Simulation summary

Compound & Symmetry & Functional & Result \\
\hline
Mn3FeS6 & R-3 & DFT-r2SCAN & site moments (Fe) -3.42 μB; site moments (S) -0.13 μB \\
K2MnCl2F4 & I4/mmm & r2SCAN+U & site moments (Mn) 2.58 μB; site moments (Cl) -0.05 μB \\
AuNpN & P4/nmm & DFT-r2SCAN & site moments (Au) -0.04 μB; site moments (Np) 2.63 μB; site moments (N) -0.21 μB \\
LaTa2Fe3 & P4/mmm & DFT-r2SCAN & site moments (La) -0.16 μB; site moments (Ta) -0.10 μB \\
HfMnGe & P-62m & DFT-r2SCAN & site moments (Hf) -0.31 μB; site moments (Mn) 3.35 μB \\
K4Pa3UO12 & Im-3m & DFT-r2SCAN & site moments (U) 0.91 μB \\
MgPtTaO6 & P42nm & DFT-r2SCAN & site moments (Pt) 0.29 μB \\
Pd2Au & C2/c & DFT-r2SCAN & site moments (Pd) 0.16 μB \\